DFT results

PtIn6 in P4/mmm / HSE06 hybrid DFT / density of states N(E) averaged over approximately E_F ± 0.4 eV: 0.417 states/eV per atom
In3GaP2Sb2 in R3m, substitutional Si on the Ga site (Si_Ga), substitution level 1/4 / r2SCAN+SOC / density of states N(E) averaged over approximately E_F ± 0.4 eV: 0.148 states/eV per atom